[DFT-r2SCAN] orthorhombic GdTa3O9 [Pnma, orthorhombic]: bulk modulus = 185 GPa
[DFT-r2SCAN] orthorhombic MnCo6Al5 [Cmmm, orthorhombic]: bulk modulus = 178 GPa
[DFT-r2SCAN] BaPdAl3 [Cmcm]: bulk modulus = 65 GPa
[DFT-r2SCAN] monoclinic Sr2AgGe2 [C2/m, monoclinic]: bulk modulus = 42 GPa
[DFT-r2SCAN] BaYMgNbO6 [P1]: bulk modulus = 140 GPa
[r2SCAN+rVV10] C20H40CoN4O12 [P-1]: bulk modulus = 13 GPa
[DFT-r2SCAN] tetragonal Sr2Ti2As2OF2 [I4/mmm, tetragonal]: bulk modulus = 81 GPa
[r2SCAN+rVV10] monoclinic Ag2Al2TeSe3 [C2, monoclinic]: bulk modulus = 58 GPa
[DFT-r2SCAN] cubic ScMgCu2 [Fm-3m, cubic]: bulk modulus = 88 GPa
[DFT-r2SCAN] monoclinic Mg4In7Bi [C2/m, monoclinic]: bulk modulus = 42 GPa
[DFT-r2SCAN] tetragonal SrAg2P4O12 [P4/nbm, tetragonal]: bulk modulus = 77 GPa
[DFT-r2SCAN] pyrite-type lead(IV) oxide [Pa-3, cubic]: bulk modulus = 161 GPa; vs observed: PbO2 (P42/mnm): bulk modulus 170 GPa